With r2SCAN+rVV10, we obtain for C₈H₆FKO₃ [P2₁/c] a m_h* (∥ b) of 7.4 m₀ and a hole effective mass along c of 12 m₀.
Calculations on V4O3F9 [P1] with r2SCAN+U yield a m_h* (∥ b) of 1.5 m₀ and a hole effective mass at 19 degrees from the direction perpendicular to the bc plane of 24 m₀.
Calculations on mercury tetrathiocyanatocobaltate [I4̄] with r2SCAN yield a m_h* (ab plane) of 4.7 m₀ and a hole effective mass along c of 5.7 m₀.
Calculations on strontium tetraphosphate [P1̄] with r2SCAN yield an effective hole mass along a direction tilted 27° from the normal to the a–b plane of 2.8 m₀ and an effective mass of holes at 26° to the a-axis of 40 m₀.
With r2SCAN, we obtain for RaGe₆N₈ [Imm2] an effective mass of holes in the a direction of 0.78 m₀, a m_h* (∥ b) of 4.6 m₀ and a hole effective mass along c of 6.1 m₀.
Calculations on VKRbCl₆ [C2] with r2SCAN+U+rVV10 yield an effective hole mass along a direction tilted 10° from the normal to the a–b plane of 3.1 m₀, an effective mass of holes at 10° to the a-axis of 7.5 m₀ and a m_h* (∥ b) of 9.8 m₀.
Calculations on Mg₃Ca₄H₁₄ [P6̄2m] with r2SCAN yield a m_h* (ab plane) of 2.4 m₀ and a hole effective mass along c of 0.69 m₀.
With r2SCAN+rVV10, we obtain for PaLa₂Rb₂S₆ [C2/m] an effective mass of holes at 3° to the a-axis of 30 m₀ and a m_h* (∥ b) of 48 m₀.